Computed values

* OH-terminated amorphous SiO₂ (4.1 OH nm⁻²), reaction O-H* + MoO2Cl2 → O-MoO2Cl* + HCl at a full inhibitor layer of butyl(dimethylamino)dimethylsilane (bound by SiMe2(nBu)(NMe2) + H* → SiC6H15* + C2H7N; 2.1 per nm²), 1.45 nm² cell: rev-vdW-DF2//r2SCAN+rVV10 (remark: not checked against measurements; one patch of a glass that a learned potential made; the slab has a lower form) transition-state level, with the zero of energy at the separated reactants 0.56 eV, ΔE‡ (from the adsorbed state) 1.02 eV, reaction energy from the separated reactants to the adsorbed products 0.25 eV, overall reaction energy, separated reactants to separated products 0.14 eV